DFT results

According to DFT (PBE), a 2D form of GePbS2Se2 has a vacuum work function of 5.87 eV.
At the PBE+SOC level, a 2D form of GaNaTe2 (remark: doubtful) shows a vacuum work function of 5.33 eV.
According to DFT-LDA, a sheet of CrAsSe4 (+3% biaxial strain in its plane) has a vacuum work function of 5.86 eV.
According to DFT-LDA, a 2D form of CrTe2 (remark: not the ground state) has a vacuum work function of 5.31 eV.
At the DFT (PBEsol) level, a 2D form of MnPSe3 shows a vacuum work function of 4.45 eV.
According to rev-vdW-DF2, a 2D form of Nb2Se3Te (+3% biaxial strain in its plane) (remark: doubtful) has a vacuum work function of 5.68 eV.
According to DFT-LDA, a sheet of WNbTe4 has a vacuum work function of 5.07 eV.
According to hybrid DFT (HSE06), a 2D form of S4Sc2Zn (on the lattice of ZnAl2S4) (remark: doubtful: this k-mesh is coarse for a metal) has a vacuum work function of 7.34 eV.
According to DFT (PBEsol), a 2D form of Cl2Co (-1.5% uniaxial strain along a shortest lattice vector) has a vacuum work function of 6.01 eV.
According to DFT-LDA, a 2D form of Mo3SnTe8 (-1.2% biaxial strain in its plane) (remark: doubtful) has a vacuum work function of 4.73 eV.
According to DFT-LDA, a 2D form of Cl5Sn has a vacuum work function of 7.07 eV.
At the DFT (PBE) level, a 2D form of ReS3Se3W2 (remark: doubtful) shows a vacuum work function of 4.05 eV.